A surface Si atom (bonded to O and 2 N, and to O of the adsorbate; 1.9 Å below the adsorbate-free surface's top heavy atom) beside adsorbed atomic O on amorphous Si2N2O with 1.7 NH2, 3.4 OH and 3.4 NH per nm² (coverage 0.85 per nm²) was studied in r2SCAN ΔSCF on r2SCAN+rVV10 geometries (remark: its lab check passed, but had no case like this; one small patch, and a learned potential made the glass; the surface is metastable, as it has a lower form; a bond of the surface opens), where its Si 2p3/2 core ionization energy (relative to the vacuum level of the surface with no adsorbate, calibrated using one experimental peak) equals 106.93 eV, its ΔEB(Si 2p3/2) relative to the substrate line equals 0.27 eV, its initial-state term of ΔEB(Si 2p3/2) relative to the substrate line equals 0.02 eV and its final-state term of ΔEB(Si 2p3/2) relative to the substrate peak equals 0.25 eV.